At the hybrid DFT (HSE06) level, Al2GeSiS2 (P21/m) shows a calculated direct gap Eg^dir of 1.19 eV, a volumetric mass density of 2.59 g/cm^3 and an energy above the lowest-energy combination of other phases of 53 meV atom⁻¹.